Calculated properties

tetragonal Co3MoPt3Ti [P-4m2, #115]; DFT (PBEsol); formation energy: -0.3 eV/atom
Ti4S5Te3 [P3m1]; DFT-LDA (remark: doubtful: it includes the strain energy of another functional's geometry); formation energy: -1.2 eV/atom
monoclinic C3TiW2Zr [Cm, #8]; mBEEF; formation energy: -0.5 eV/atom
rhombohedral CuPd2Sn3 [R-3c, #167]; r2SCAN meta-GGA; formation energy: -0.3 eV/atom